According to r²SCAN, Au₅Sr [P6/mmm, No. 191] has a distance between nearest gold atoms of 2.82 Å and a minimum strontium–gold bond distance d_min of 3.27 Å.
According to r²SCAN, InMg₂AgS₄ [I4̄2m, No. 121] has an in-plane (ab) electron effective mass of 0.25 m0 and a c-axis electron effective mass of 0.27 m0.
According to r²SCAN, NiMgY [Pmma, No. 51] has a reflectance at 450 nm of 57 %, a reflectance at 550 nm of 58 %, a reflectance at 633 nm of 58 % and a reflectance at 650 nm of 59 %.
At the r²SCAN+U shifted to the HSE06 gap level, Ce2W3O12 [C2/c] shows an index of refraction for b-polarized light (589 nm) of 1.97, a n (λ = 589 nm, E nearly ⊥ bc) of 2.00 and a principal refractive index at 589 nm (axis inclined 5° to c) of 2.03.